Computed values

| crystal | space group | system | functional | remark | result |
|---|---|---|---|---|---|
| monoclinic NpSi2 | C2/c | Ta replacing Np (TaNp), 1 out of 8 | PBEsol | - | density of states within about 0.4 eV of the Fermi level 1.601 states/eV per atom; spin polarisation near the Fermi level 9.00 %; net spin moment of the cell 3.853 μB; largest spin moment on one atom 3.290 μB |
| monoclinic In6GaN2As5 | Cm | Ti replacing In (TiIn) (site 2 of 6), 1 out of 18 | PBEsol | doubtful: it relaxed to a cell whose proportions differ from the given one's by over 8% | density of states within about 0.4 eV of the Fermi level 0.169 states/eV per atom; spin polarisation near the Fermi level 7.09 %; net spin moment of the cell 0.194 μB; largest spin moment on one atom 0.146 μB |
| tetragonal MgAuSb | I-4m2 | neutral Au monovacancy (VAu), biaxial ε_∥ = -2% on (001), 24 atoms/cell | optB88-vdW | - | density of states within about 0.4 eV of the Fermi level 0.181 states/eV per atom |
| hexagonal Hf4ZnN3 | P6_3/mmc | - | r²SCAN | - | density of states within about 0.4 eV of the Fermi level 0.318 states/eV per atom |
| rhombohedral AgCu2Al4 | R-3m | neutral Ag monovacancy (VAg), 28-atom supercell | vdW-DF-cx | - | density of states within about 0.4 eV of the Fermi level 0.294 states/eV per atom |
| tetragonal Nb4N3 | - | Au replacing Nb (AuNb) (5-fold site), 1 out of 20 | SOGGA | - | density of states within about 0.4 eV of the Fermi level 0.428 states/eV per atom |
| Rh8ScSn15 | Imm2 | - | r²SCAN | - | density of states within about 0.4 eV of the Fermi level 0.367 states/eV per atom |
| La2IrRhP2O2 | P-4m2 | neutral O vacancy (site 1 of 2), 32-atom cell | PBEsol | - | density of states within about 0.4 eV of the Fermi level 0.476 states/eV per atom |